Li3Sr4H12 [I4/mmm, #139] was studied in r2SCAN, where its formation energy from the elements equals -0.5 eV per atom.

LiScTiO4 [P2/c, #13] was studied in r2SCAN, where its formation energy from the elements equals -3.3 eV per atom.

Within r²SCAN+U, Fr2NaMnO4 [P21/m] is found to have a formation energy from the elements of -1.8 eV per atom.

BaTiN2 [P4/nmm] was studied in r2SCAN, where its formation energy from the elements equals -1.5 eV per atom.

MgBeC4 [P42/nnm, #134] was studied in r2SCAN, where its formation energy from the elements equals 0.4 eV per atom.

AgNbO3 [R-3, #148] was studied in r²SCAN+U, where its formation energy from the elements equals -2.2 eV per atom.

Within r²SCAN+rVV10, Ni2FeSe4 [C2/m, #12] is found to have a formation energy from the elements of -0.3 eV per atom.

Sr2CaAl3Si3 [P-62m, #189] was studied in r2SCAN, where its formation energy from the elements equals -0.5 eV per atom.

Experimentally, NaHSO4 (triclinic, P-1) has a formation enthalpy of -1126 kJ/mol (293 K). Within r²SCAN+rVV10, NaHSO4 [Cc, #9] is found to have a formation energy from the elements of -1.6 eV per atom.

Cu2InVS4 [P2] was studied in r2SCAN, where its formation energy from the elements equals -0.7 eV per atom.

Al3CrO6 [R-3] was studied in r²SCAN+U, where its formation energy from the elements equals -3.1 eV per atom.

Within PBE, TiTaOs2 [P4/mmm, #123] is found to have a formation energy from the elements of -0.5 eV per atom.

Within r2SCAN, MnFeIr4 [Pmmm, #47] is found to have a formation energy from the elements of -0.1 eV per atom.

BaCr2F12 [R-3, #148] was studied in r²SCAN+U, where its formation energy from the elements equals -2.7 eV per atom.

Within r²SCAN+U, Co2V2O7 [C2/m, #12] is found to have a formation energy from the elements of -1.8 eV per atom.

Within r2SCAN, LaCoGe [P4/nmm, #129] is found to have a formation energy from the elements of -0.6 eV per atom.